Calculated properties

Compound  Symmetry  Case  Method  Result
Si<sub>2</sub>(CN<sub>2</sub>)N<sub>2</sub>  Aea2  -  DD-r²SCANH  computed E<sub>g</sub> 7.24 eV
ordered Mg<sub>0.875</sub>Zn<sub>0.125</sub>Ni<sub>2</sub>O<sub>4</sub>  I-42m  -  r²SCAN+U  shear modulus 65 GPa; Young's modulus (Y) 173 GPa
Zr4MoNi  F-43m  -  DFT-r2SCAN  elongation of the crystal's equilibrium form 1; flatness of the equilibrium crystal habit 1; area-averaged γ of the equilibrium crystal shape (ECS) 1.95 J m-2; E<sub>form</sub> (5 nm NP) 0.106 eV atom⁻¹; sphericity (Wulff construction) 0.98
CdTi<sub>4</sub>N<sub>3</sub>  P6<sub>3</sub>/mmc  (10-11) surface  DFT (LDA)  surface energy σ 2.16 J m-2
Pb3Ti2O7  Cmc21  -  r²SCAN+rVV10  shear modulus 15 GPa; Young's modulus (Y) 43 GPa
Mg<sub>2</sub>Ti<sub>2</sub>O<sub>5</sub>Cl<sub>2</sub>  I4/mmm  -  r²SCAN+rVV10  enthalpy of formation -2.91 eV atom⁻¹
Ca<sub>2</sub>BeAsP  C2/m  -  r²SCAN+rVV10  mean atomic volume 20.8 Å³ per atom
V<sub>2</sub>SiO<sub>5</sub>  I4<sub>1</sub>/amd  -  DFT-r2SCAN  enthalpy of formation -2.79 eV atom⁻¹